crystal & symmetry & case & theory & theoretical min. direct gap [eV] \\
\hline
hafnium titanium zirconium oxide (HfTiZr$_{2}$O$_{8}$) & I$\bar{4}$2m & +2.25% biaxial strain in the (001) plane & PBEsol & 3.427 \\
barium zirconium titanium oxide (Ba$_{3}$ZrTi$_{2}$O$_{9}$) & P4mm & at 5 GPa & PBE0 & 4.099 \\
aluminum thiophosphate & P$\bar{4}$2c & +2.4% biaxial strain in the (001) plane, other dimensions held & HSE06 & 3.994 \\
ScSnGeSbSe5 & P3m1 & -2% biaxial strain in the (0001) plane & LDA & 0.758 \\
lanthanum aluminum tantalum sulfide (LaAlTa$_{2}$S$_{8}$) & Cm & - & HSE06+D3(BJ) & 1.743 \\
indium monosulfide & - & sheet, -2.4% uniaxial strain along a shortest lattice vector & PBEsol & 2.108 \\
boron nitride & - & sheet & WC & 4.659 \\
hafnium titanate & I$\bar{4}$m2 & - & HSEsol & 4.037 \\